Computed values

Ni12P5 [P-1], neutral Ni-on-P antisite (Ni_P) (10-fold site), P-rich limit, 34-atom supercell; DFT-HSE06 (remark: doubtful: it includes the strain energy of another functional's geometry); formation energy 3.44 eV